Simulation summary

r²SCAN run on SnSeTe [Pnma], (110) facet, 7.8 Å slab finished: calculated band gap = 0.00 eV
r²SCAN run on Zr₄TaS₁₀ [C2/m], 2D sheet, 2 layers thick finished: density of states within about 0.2 eV of the Fermi level = 0.276 states/eV per atom